Task: estimate the MS-B86bl result for Al replacing Zn in Au7Zn (Fm-3m, #225) (1 in 4).
Answer: DOS within ~0.4 eV of EF 0.313 states/eV per atom

Task: estimate the BEEF-vdW result for a neutral Pb-on-Se antisite (next to 2 Cd and 4 Sn) in PbCdSn2Se4 (Pmmm) (32-atom cell, from the pure elements) (remark: doubtful: it includes the strain energy of another functional's geometry).
Answer: E_form 2.27 eV

Task: estimate the DFT-PBEsol result for C replacing O (site 1 of 3) in Ba5Co5O14 (P-3m1, #164) (1 in 14) (remark: doubtful).
Answer: substitution energy E_sub 5.33 eV

Task: estimate the DFT (r2SCAN) result for a neutral S vacancy (next to 2 Cu) in Ba2Cu2HfS5 (C2/m) (30-atom cell) (remark: doubtful: the moment doesn't fit the electron count, so bands are partly filled on this k-mesh).
Answer: M_tot per cell 1.111 Bohr magnetons and maximum atom-resolved spin moment 0.042 Bohr magnetons

Task: estimate the DFT-PBEsol result for a neutral Y antisite on the Co site (next to 1 Co) in Co3InY3 (Cmcm, #63) (42-atom cell, from the pure elements).
Answer: E_form 1.98 eV

Task: estimate the DFT (r2SCAN) result for the (11-20) surface of CdZn2S2Se (R3m) (7.9 Å film).
Answer: surface energy γ 0.32 J/m^2

Task: estimate the DFT (LDA) result for SbTeY2(110) surface (P4/mmm, #123) (15.3 Å film).
Answer: calculated electronic band gap 0.00 eV

Task: estimate the DFT (r2SCAN) result for OSiSr3(100) surface (Pnma, #62) (14.1 Å film).
Answer: surface energy γ 0.64 J/m^2